DFT results

When Ge1 Ni6 Zn1 (space group P4/mmm) is calculated with BEEF-vdW (remark: doubtful: it includes the strain energy of another functional's geometry), the formation energy referenced to the Pm-3m phases of Ni3Ge and Ni3Zn is 2.848 meV atom⁻¹.

When Ni12ZnGe3 (space group Im-3m) is calculated with BEEF-vdW (remark: doubtful: it includes the strain energy of another functional's geometry), the formation energy referenced to the Pm-3m phases of Ni3Ge and Ni3Zn is 2.578 meV atom⁻¹.